Calculated properties

Within r2SCAN, Ba2Ag3Zn intermetallic in Fmmm is found to have a spectral width of the hyperbolic regime of 0.00 eV and a ⟨ε2^inter⟩ (800–2500 nm) of 24.

Within r2SCAN+U, the manganese gallium aluminum oxide MnGaAlO4 in Cmcm is found to have an elastic constant C11 of 231 GPa, an elastic constant C12 of 86.1 GPa, an elastic constant C13 of 62.0 GPa, an elastic constant C22 of 276 GPa, an elastic constant C23 of 116 GPa and an elastic constant C33 of 329 GPa.